According to r²SCAN+rVV10 with HSE06 band edges, the Na vacancy (V_Na) in KNaTe in Pnma, orthorhombic (remark: further charges may be stable) has a no. of unpaired e⁻ (charge 0) of 1 and a no. of unpaired e⁻ (charge -1) of 0.00. At the r²SCAN with HSE06 band edges level, a Zn-on-Mg antisite (Zn_Mg) in ordered Mg0.5Zn0.5O in P3m1, trigonal (in the growth environment that most promotes this defect) (remark: Its formation energy is below zero at every Fermi level, so either the crystal takes up this defect in bulk, or a competing phase that would limit it isn't listed) shows a defect formation energy at mid-gap of -0.13 eV.